Calculations on NbW3(PO4)6 (space group #1) with r²SCAN+U yield an oxygen 2p occupation number per atom of 5.0 and an O 2p-band center vs. VBM (occupied states) of -5.56 eV.
Calculations on NiPdZn2 (space group #123) with r2SCAN meta-GGA yield a plasma frequency ωp of 6.71 eV, a root-mean-square Fermi velocity of 8.69 ×10⁵ m/s, an electrical resistivity times electron MFP of 10.2 ×10⁻¹⁶ Ω m², a minimum plasma frequency of 5.93 eV, a highest plasma frequency ωp in any direction of 8.04 eV and a figure of merit ρλ along the optimal transport axis of 7.68 ×10⁻¹⁶ Ω m².
Calculations on In2AlCrTe6 (space group #15) with r²SCAN+rVV10 yield an indium 5s occupation number per atom of 1.1, an In 5s-band center vs. VBM (occupied states) of -6.38 eV, an indium 5p occupation number per atom of 1.7, an aluminum 3p occupation number per atom of 2.0, a chromium 3d occupation number per atom of 4.8 and a Cr 3d-band center vs. VBM (occupied states) of -2.42 eV.
Calculations on KLi2BO3 (space group #62) with r2SCAN meta-GGA yield an electron density-of-states effective mass of 0.58 mₑ, an electron effective density of states (Nc) at 300 K of 1.1e+19 cm⁻³, a ΔE to next CB of 1.82 eV, a mh of 9.1 mₑ, a valence band DOS mass of 15 mₑ and a hole effective density of states (Nv) at 300 K of 1.5e+21 cm⁻³.